Crystal & Symmetry & Functional & Mixing enthalpy with respect to Cm Cd$_{4}$MgSTe$_{4}$ and Cm Cd$_{4}$MgSeTe$_{4}$ [meV atom⁻¹] & Hole eff. mass (directional harmonic avg.) [m_e] \\
\hline
Cd8Mg2SeSTe8 & P1 & GGA-PBEsol & 0.092 & 0.196 \\